Simulation summary

[DFT-PBE] Ge7Si3 in R3m, +0.8% biaxial strain in the (10-10) plane: strain along the (10-10) plane normal = -0.357 %
[DFT-PBEsol] FePtPdNi in R3m, No. 160, -1% biaxial strain parallel to (10-10): strain along the (10-10) plane normal = 0.887 %
[DFT-PBEsol] Ta4CrC5 in R-3m, No. 166, -0.5% biaxial strain parallel to (10-10): strain along the (10-10) plane normal = 0.327 %
[DFT-PBEsol] Co2NiCu in R3m, +2.4% biaxial strain in the (10-10) plane: strain along the (10-10) plane normal = -1.737 %
[DFT-PBEsol] TaW3C2 in P63/mmc, No. 194, -1.5% biaxial strain parallel to (10-10): strain along the (10-10) plane normal = 1.656 %
[DFT-PBE] Sn2SSe in R-3m, -3% biaxial strain in the (10-10) plane: strain along the (10-10) plane normal = 2.856 %
[DFT-PBE] Ti3Nb2N5 in R-3m, No. 166, -2.4% biaxial strain parallel to (10-10): strain along the (10-10) plane normal = 1.921 %
[DFT-PBEsol] CoPd in R-3m, No. 166, +0.75% biaxial strain parallel to (10-10): strain along the (10-10) plane normal = -0.636 %
[DFT-PBEsol] Cs4HfZrI12 in R-3m, No. 166, -2% biaxial strain parallel to (10-10): strain along the (10-10) plane normal = 1.534 %
[DFT-PBEsol] SrHfCu10 in P6/mmm, -1.5% biaxial strain in the (10-10) plane (remark: doubtful): strain along the (10-10) plane normal = 1.452 %
[DFT-PBEsol] Mg6ZnO7 in R-3m, -2.25% biaxial strain in the (10-10) plane: strain along the (10-10) plane normal = 1.194 %
[DFT-PBEsol] trigonal dititanium carbide in R-3m, No. 166, -1% biaxial strain parallel to (10-10): strain along the (10-10) plane normal = 0.571 %